Q: What does DFT (LDA) give for MoReSe4 (space group P-6m2) (remark: doubtful)?
A: The DOS within ~0.2 eV of E_F is 0.517 states/eV per atom and the max. atomic spin moment m_s is 0.000 μ_B.

Task: estimate the AM05 result for MnFe3Ni4 (space group P2/m) (+0.75% biaxial strain in the (001) plane).
Answer: DOS within ~0.2 eV of E_F 0.960 states/eV per atom, spin polarization near E_F 10.47 % and max. atomic spin moment m_s 2.487 μ_B

Q: What does PW91 give for Bi2RuAlO6 (space group Fm-3m)?
A: The DOS within ~0.2 eV of E_F is 0.431 states/eV per atom and the spin polarization near E_F is -23.04 %.

Q: What does DFT (LDA) give for AuCl6LiTa (space group R3) (-3% axial strain in the [1-100] direction) (remark: doubtful: the average over energy may be far from the value at the Fermi level itself, and can even change the other way)?
A: The DOS within ~0.2 eV of E_F is 0.610 states/eV per atom.

Task: estimate the DFT (r2SCAN) result for C2TaTi (space group R-3m).
Answer: DOS within ~0.2 eV of E_F 0.276 states/eV per atom and average band velocity magnitude at E_F 7.182 10⁵ m/s

Q: What does DFT (LDA) give for Cu3Au-type Cu3Pd ((001)-plane biaxial strain: -1%)?
A: The DOS within ~0.2 eV of E_F is 0.362 states/eV per atom, the energy difference ΔE with respect to the unstrained lattice is 1.708 meV atom⁻¹ and the mean in-plane stress (negative in compression) is -1.935 GPa.

Task: estimate the DFT (r2SCAN) result for C15 CaAl2 (space group Fd-3m).
Answer: DOS within ~0.2 eV of E_F 0.434 states/eV per atom

Task: estimate the DFT (PBEsol) result for BiCl6Cs2In (space group P4/mmm) (shear strain of +3% between the [110] and [001] directions) (remark: doubtful).
Answer: DOS within ~0.2 eV of E_F 0.164 states/eV per atom